Simulation summary

Sr2ZnF6 (space group P21/c) by r2SCAN shifted to the HSE06 gap → long-wavelength index of refraction 1.46, optical permittivity ε_opt 2.14, n at 589 nm 1.47, Δn (long-wavelength limit) 0.017, optical birefringence at 589 nm 0.018, constringence 100
RaLaCuO2(BO3) (space group P4bm) by r2SCAN shifted to the HSE06 gap → long-wavelength index of refraction 2.06, optical permittivity ε_opt 4.25, n at 589 nm 2.17, Δn (long-wavelength limit) 0.271, optical birefringence at 589 nm 0.392, constringence 10
Rb2MgHf2Se6 (rubidium magnesium hafnium selenide) (space group C2/m) by r2SCAN+rVV10 shifted to the HSE06 gap → long-wavelength index of refraction 2.45, optical permittivity ε_opt 6.00, n at 589 nm 2.71, Δn (long-wavelength limit) 0.228, optical birefringence at 589 nm 0.391, threshold energy for direct absorption of 1 per micrometer 2.75 eV
Ca2TeAt2 (space group P-3m1) by r2SCAN+rVV10 shifted to the HSE06 gap → long-wavelength index of refraction 2.22, optical permittivity ε_opt 4.92, n at 589 nm 2.34, Δn (long-wavelength limit) 0.010, optical birefringence at 589 nm 0.017, constringence 13
Rb3Bi2NpS6 (rubidium bismuth neptunium sulfide) (space group C2/m) by r2SCAN+rVV10 shifted to the HSE06 gap → long-wavelength index of refraction 2.44, optical permittivity ε_opt 5.96, n at 589 nm 2.62, Δn (long-wavelength limit) 0.174, optical birefringence at 589 nm 0.234, threshold energy for direct absorption of 1 per micrometer 2.55 eV
axinite (Ca2FeAl2HSi4BO16) by r2SCAN+U shifted to the HSE06 gap → long-wavelength index of refraction 1.67, optical permittivity ε_opt 2.80, n at 589 nm 1.69, Δn (long-wavelength limit) 0.012, optical birefringence at 589 nm 0.013, constringence 68; vs observed: size of the birefringence = 0.01 (axinite, at 589 nm)
C10H10Cl6N2O2U (space group P-1) by r2SCAN+rVV10 shifted to the HSE06 gap → long-wavelength index of refraction 1.73, optical permittivity ε_opt 3.00, n at 589 nm 1.76, Δn (long-wavelength limit) 0.257, optical birefringence at 589 nm 0.280, constringence 31
PtCrSnO6 (platinum chromium tin oxide) (space group P42nm) by r2SCAN shifted to the HSE06 gap → long-wavelength index of refraction 3.04, optical permittivity ε_opt 9.21, n at 589 nm 1.06, Δn (long-wavelength limit) 0.075, optical birefringence at 589 nm 0.963, threshold energy for direct absorption of 1 per micrometer 1.64 eV
GaPO2S2 (space group P1) by r2SCAN shifted to the HSE06 gap → long-wavelength index of refraction 1.94, optical permittivity ε_opt 3.77, n at 589 nm 1.99, Δn (long-wavelength limit) 0.287, optical birefringence at 589 nm 0.324, constringence 27
PbEuZr2O6 (space group Imm2) by r2SCAN shifted to the HSE06 gap → long-wavelength index of refraction 2.27, optical permittivity ε_opt 5.17, n at 589 nm 2.53, Δn (long-wavelength limit) 0.019, optical birefringence at 589 nm 0.022, threshold energy for direct absorption of 1 per micrometer 1.94 eV
CuZnP2O7 (space group P21/c) by r2SCAN shifted to the HSE06 gap → long-wavelength index of refraction 1.71, optical permittivity ε_opt 2.91, n at 589 nm 1.73, Δn (long-wavelength limit) 0.102, optical birefringence at 589 nm 0.115, constringence 45
Cs3Cr2O8H (space group C2/c) by r2SCAN shifted to the HSE06 gap → long-wavelength index of refraction 1.84, optical permittivity ε_opt 3.37, n at 589 nm 1.89, Δn (long-wavelength limit) 0.096, optical birefringence at 589 nm 0.103, constringence 21
BeAsH (space group Pmc21) by r2SCAN shifted to the HSE06 gap → long-wavelength index of refraction 2.68, optical permittivity ε_opt 7.17, n at 589 nm 2.93, Δn (long-wavelength limit) 0.375, optical birefringence at 589 nm 0.431, threshold energy for direct absorption of 1 per micrometer 2.18 eV
Ag2NbV2S6 (silver niobium vanadium sulfide) (space group P-1) by r2SCAN shifted to the HSE06 gap → long-wavelength index of refraction 3.74, optical permittivity ε_opt 14.0, n at 589 nm 2.10, Δn (long-wavelength limit) 0.697, optical birefringence at 589 nm 1.251, threshold energy for direct absorption of 1 per micrometer 0.97 eV
C6H6BrCdNO3 (space group P-1) by r2SCAN+rVV10 shifted to the HSE06 gap → long-wavelength index of refraction 1.74, optical permittivity ε_opt 3.02, n at 589 nm 1.77, Δn (long-wavelength limit) 0.251, optical birefringence at 589 nm 0.278, constringence 30
CuMnGaSe3 (copper manganese gallium selenide) (space group Cm) by r2SCAN shifted to the HSE06 gap → long-wavelength index of refraction 2.72, optical permittivity ε_opt 7.37, n at 589 nm 3.02, Δn (long-wavelength limit) 0.062, optical birefringence at 589 nm 0.490, threshold energy for direct absorption of 1 per micrometer 1.56 eV